Calculated properties

According to r²SCAN, rhombohedral La2Pt6CuB in R-3m, No. 166 has a unscreened plasma energy of free electrons of 3.28 eV, a least unscreened plasma energy over polarisations of 2.50 eV, a lowest plasmon of 12.05 eV, a sunlight absorbed by an opaque piece of 45 %, a daylight through a 10 nm film of 22 % and a width of hyperbolic range of 0.00 eV. At the r2SCAN+rVV10 level, tetragonal Cs5PtO2Se in P4/mmm, No. 123 shows a mean Bader basin volume (Cs) of 37.7 Å³, a mean Bader basin volume (Pt) of 37.3 Å³, a mean Bader basin volume (O) of 14.7 Å³ and a mean Bader basin volume (Se) of 53.0 Å³. According to r2SCAN+rVV10, monoclinic TaF5 in C2/m, No. 12 has a mean Bader basin volume (Ta) of 8.8 Å³ and a mean Bader basin volume (F) of 14.1 Å³. At the r2SCAN+U level, monoclinic LaCrSbO6 in Cc, No. 9 shows a hole mass (at 13° from the normal to the bc plane) of 4.4 m_e, a hole mass (at 13° from c) of 15 m_e and a hole mass (along b) of 15 m_e. At the r2SCAN+rVV10 level, KLa5Te8 in I-4 shows a mean Bader charge (K) of 0.76 e, a mean Bader charge (La) of 1.72 e and a mean Bader charge (Te) of -1.17 e. At the r²SCAN level, Ni2FeGa in P4/mmm shows an interband ε2 (3 eV) of 12 and an interband ε2 (5 eV) of 6.9. At the r²SCAN level, antiperovskite Sc3InN shows a states at the Fermi level of 0.47 per eV per atom. According to r²SCAN, monoclinic Sm5Ir2 in C2/c, No. 15 has a resistivity times mean free path along worst axis of 30.5 ×10⁻¹⁶ Ω m². At the r²SCAN level, orthorhombic Pd5Cu in Cmmm, No. 65 shows an elastic constant (C44) of 77.3 GPa, an elastic constant (C55) of 83.3 GPa and an elastic constant (C66) of 76.9 GPa. According to r²SCAN, orthorhombic Ru5RhGa6 in Immm, No. 71 (remark: metallic, and in good metals electrons carry most of the heat) has a bulk over shear modulus of 2.22, a longitudinal sound speed of 5.83 km/s, a transverse sound speed of 3.09 km/s, a mean sound speed of 3.45 km/s, a Debye temperature of 432 K and a minimum lattice thermal conductivity of 1.2 W/(m K). At the r2SCAN+U level, triclinic Ni9O10 in P-1, No. 2 shows an elastic constant (C24) of 11.8 GPa, an elastic constant (C25) of 11.9 GPa, an elastic constant (C26) of 6.0 GPa, an elastic constant (C34) of -3.7 GPa, an elastic constant (C35) of -13.9 GPa and an elastic constant (C36) of 3.3 GPa. According to r2SCAN+rVV10, Rb3TaPoSe3 in R3m has an energy above hull of 37 meV/atom, a cohesive energy of 3.83 eV/atom, a density of 4.91 g/cm³ and a formation energy with spin-orbit coupling of -1.135 eV/atom. According to r²SCAN, orthorhombic PdZn2In in Cmcm, No. 63 has a states at the Fermi level per eV per atom of its element (Pd 4d) of 0.15, a states at the Fermi level per eV per atom of its element (Zn 3d) of 0.006, a states at the Fermi level per eV per atom of its element (In 5s) of 0.13 and a states at the Fermi level per eV per atom of its element (In 5p) of 0.35. According to r²SCAN, Ag15In4Sb in P4/mmm has an electrons per atom (filled shells, Sb 5s) of 1.8, a band centre from the Fermi level (filled shells, Sb 5s) of -9.39 eV, an electrons per atom (filled shells, Sb 5p) of 3.8 and a band centre from the Fermi level (filled shells, Sb 5p) of -3.42 eV. According to r²SCAN, tetragonal CoRhIr2 in I4/mmm, No. 139 has a mean Bader charge (Co) of 0.57 e, a mean Bader charge (Rh) of 0.00 e and a mean Bader charge (Ir) of -0.29 e. At the r2SCAN+rVV10 level, C12H8B2I2 in C2/m shows an energy above hull of 131 meV/atom, a cohesive energy of 5.27 eV/atom, a density of 2.39 g/cm³ and a formation energy with spin-orbit coupling of 0.009 eV/atom. According to r²SCAN, cubic LaMgAgZn in F-43m, No. 216 has an interband ε2 (3 eV) of 11 and an interband ε2 (5 eV) of 5.9. At the r²SCAN level, monoclinic CaMnGe2 in P21/m, No. 11 shows a largest spin moment within a sphere of 3.46 μB. At the r2SCAN+rVV10 level, cubic Rb2PaUS6 in Fm-3m, No. 225 shows a field gradient Vzz (Rb) of 0.00 ×10²¹ V/m², a field gradient Vzz (U) of 0.00 ×10²¹ V/m², a field gradient Vzz (S) of -0.37 ×10²¹ V/m², a field gradient's asymmetry (S) of 0.00, a quadrupole coupling size (S) of 0.629 MHz and a highest NQR line (S) of 0.314 MHz. According to r2SCAN+rVV10, triclinic CdBiSb in P1, No. 1 has an absorption of a small sphere in water (400 to 700 nm) of 9.9 μm²/μm³ and an absorption of a small sphere in water (700 to 1350 nm) of 2.5 μm²/μm³. At the r²SCAN level, triclinic KBi(IO3)3(OH) in P-1, No. 2 shows a field gradient Vzz (K) of -1.55 ×10²¹ V/m², a field gradient's asymmetry (K) of 0.51, a quadrupole coupling size (K) of 2.27 MHz, a highest NQR line (K) of 1.18 MHz, a field gradient Vzz (Bi) of -47.9 ×10²¹ V/m² and a field gradient's asymmetry (Bi) of 0.06. At the r²SCAN level, orthorhombic BaIrZn2 in Cmcm, No. 63 (remark: metallic, and in good metals electrons carry most of the heat) shows a bulk over shear modulus of 2.66, a longitudinal sound speed of 3.13 km/s, a transverse sound speed of 1.57 km/s, a mean sound speed of 1.76 km/s, a Debye temperature of 184 K and a minimum lattice thermal conductivity of 0.43 W/(m K). According to r²SCAN, orthorhombic Sc2NiPt2Zn in Ibam, No. 72 has a quadrupole coupling size (Ni) of 3.54 MHz, a highest NQR line (Ni) of 1.92 MHz, a field gradient Vzz (Zn) of 2.55 ×10²¹ V/m², a field gradient's asymmetry (Zn) of 0.40, a quadrupole coupling size (Zn) of 7.52 MHz and a highest NQR line (Zn) of 2.19 MHz. At the r²SCAN level, orthorhombic Mo2N in Pmmn, No. 59 shows an interband ε2 (0.5 eV) of 17, an interband ε2 (0.75 eV) of 28, an interband ε2 (1 eV) of 27, an interband ε2 (1.25 eV) of 25, an interband ε2 (1.5 eV) of 27 and an interband ε2 (2 eV) of 26. According to r2SCAN+rVV10, hexagonal YbAuBi in P63mc, No. 186 has a states at the Fermi level of 0.25 per eV per atom. According to r2SCAN+rVV10, orthorhombic Ba4SrS5 in Immm, No. 71 has a gap slope with pressure of -34.0 meV/GPa, a calculated gap slope with log volume of 1.62 eV, a calculated least direct gap slope with log volume of 1.77 eV and a hydrostatic bulk modulus of 47.7 GPa. At the r²SCAN level, 14H-SiC shows a mean Bader basin volume (Si) of 4.3 Å³ and a mean Bader basin volume (C) of 16.4 Å³. At the r²SCAN level, Sc4CoGa3 in P4/mmm shows a field gradient Vzz (Co) of 1.92 ×10²¹ V/m², a field gradient's asymmetry (Co) of 0.00, a quadrupole coupling size (Co) of 19.5 MHz and a highest NQR line (Co) of 4.18 MHz. According to r²SCAN, tetragonal LaRhSbO in P4/nmm, No. 129 has a bulk modulus of 87 GPa. According to r²SCAN, Ca12Rh5 in I4/m has a plasma frequency of 2.21 eV, a rms Fermi velocity of 3.87 ×10⁵ m/s, a resistivity times mean free path of 40.6 ×10⁻¹⁶ Ω m², a lowest plasma frequency of 2.10 eV, a highest plasma frequency of 2.41 eV and a resistivity times mean free path along best axis of 34.0 ×10⁻¹⁶ Ω m². At the r²SCAN level, triclinic KH2C10O8S4 in P-1, No. 2 shows a mean Bader basin volume (K) of 20.7 Å³, a mean Bader basin volume (H) of 1.2 Å³, a mean Bader basin volume (C) of 8.1 Å³, a mean Bader basin volume (O) of 18.0 Å³ and a mean Bader basin volume (S) of 22.4 Å³. According to r²SCAN, orthorhombic Ca2Ir2B in Immm, No. 71 has a colour CIELAB (L*) of 72, a colour CIELAB (a*) of -2, a colour CIELAB (b*) of -3 and a colour CIELAB (C*) of 4.